First-principles data

Q: What does DFT (r2SCAN) give for Hf2Mn3Ge [P63/mmc, hexagonal]?
A: The energy of formation is -0.36 eV/atom.

Q: What does r2SCAN+rVV10 give for SrSc2S4 [Pnma, orthorhombic]?
A: The energy of formation is -2.34 eV/atom.

Q: What does r2SCAN+rVV10 give for Ba2BiInS5 [Cmc21, orthorhombic]?
A: The energy of formation is -1.52 eV/atom.

Task: estimate the DFT (r2SCAN) result for Sr3PtZn3 [Imm2, orthorhombic].
Answer: energy of formation -0.46 eV/atom

Q: What does HSEsol give for Zn4SeS3 [Pmn21, orthorhombic]?
A: The energy of formation is -0.94 eV/atom.

Q: What does r2SCAN+U+rVV10 give for Ra2CuO2Cl [R-3m, rhombohedral]?
A: The energy of formation is -2.27 eV/atom.

Q: What does r2SCAN+U give for Mg4Fe3GaO4(BO3)4 [Pm, monoclinic]?
A: The energy of formation is -2.53 eV/atom.

Q: What does r2SCAN+U give for Mg30ZnNiO32 [P4/mmm]?
A: The energy of formation is -2.95 eV/atom.

Task: estimate the r2SCAN+rVV10 result for Sc2BiSe [R-3m, rhombohedral].
Answer: energy of formation -1.31 eV/atom

Task: estimate the r2SCAN+rVV10 result for strontium hexahydroxozincate [P21/c, monoclinic].
Answer: energy of formation -1.80 eV/atom

Task: estimate the DFT (r2SCAN) result for Ac4P3Se [Cmmm, orthorhombic].
Answer: energy of formation -1.92 eV/atom

Q: What does DFT (r2SCAN) give for C1b MnAuSn?
A: The energy of formation is -0.26 eV/atom.

Task: estimate the hybrid DFT (HSE06) result for Cu2GaAlTe4 [I-4, tetragonal].
Answer: energy of formation -0.47 eV/atom

When B4C (rhombohedral, R-3m) is measured, the formation enthalpy is -72 kJ/mol (298 K).
Task: estimate the DFT (r2SCAN) result for tetraboron carbide [Cm, monoclinic].
Answer: energy of formation -0.13 eV/atom

Q: What does DFT (r2SCAN) give for La3Pt8Ga3 [C2/m, monoclinic]?
A: The energy of formation is -1.07 eV/atom.

Task: estimate the DFT (r2SCAN) result for AcIn5 [P6/mmm, hexagonal].
Answer: energy of formation -0.37 eV/atom